- Hf2CN (space group C2/m), O at the N position (ON) (site 1 of 2), 25% O: DFT (PBE) (remark: doubtful: the average over energy may be far from the value at the Fermi level itself, and can even change the other way) near-Fermi-level density of states (DOS, window half-width ≈ 0.4 eV) 0.260 states/eV per atom
- VO2(B) (space group C2/m): PW91 near-Fermi-level density of states (DOS, window half-width ≈ 0.4 eV) 0.448 states/eV per atom, spin polarization P close to the Fermi level 82.56 %, maximum local spin moment 1.153 μ_B
- NbWS3Se (space group P3m1), neutral S-site vacancy (VS) (site 3 of 3), 24-atom cell: optB88-vdW (remark: doubtful) near-Fermi-level density of states (DOS, window half-width ≈ 0.4 eV) 0.435 states/eV per atom
- Hf2SSe2Te (space group P3m1): PBE+D3(BJ) (remark: doubtful) near-Fermi-level density of states (DOS, window half-width ≈ 0.4 eV) 0.192 states/eV per atom